Computed values

- hexagonal CaNi₄B(101̄3) surface [P6/mmm]: PBEsol surface formation energy 1.96 J m⁻²
- triclinic NiPdP₄ [P1̄]: r²SCAN+D4 shear modulus G 71 GPa, Young's modulus 179 GPa
- tetragonal Ta₅Se₂ [I4/mmm]: r²SCAN+rVV10 ΔE_f -0.46 eV per atom
- orthorhombic Y₂Te₃ [Fddd]: r²SCAN shear modulus G 22 GPa, Young's modulus 54 GPa
- tetragonal Zr₂As [P4/nmm]: r²SCAN+rVV10 mean atomic volume 19.7 Å³/atom
- orthorhombic ZrMnSi [Pnma]: r²SCAN, by a search for non-collinear orders net magnetisation with non-collinear spins allowed 0.00 μB per formula unit
- orthorhombic Ni₂Ge₂Se₃S [Fmm2]: r²SCAN bulk modulus 58 GPa
- orthorhombic Ti₂ReBe(001) surface [Pmma]: PBEsol surface formation energy 2.14 J m⁻²
- monoclinic Cs₃Sr₂Ta₃O₁₀(001) surface [P2₁/m]: r²SCAN+rVV10 vacuum work function 2.05 eV
- monoclinic Hf₂N₂IBr [P2₁/m], nitrogen-site carbon: r²SCAN+rVV10, against HSE06's band edges acceptor-related photoluminescence band maximum ħω_max 2.05 eV, defect capture barrier E_b (classical) 2.65 eV
- LaNiSn3 [Cmmm]: r²SCAN ΔE_f -0.59 eV per atom
- monoclinic Sr₄GeN₄ [C2/c]: r²SCANh ΔE_f -0.75 eV per atom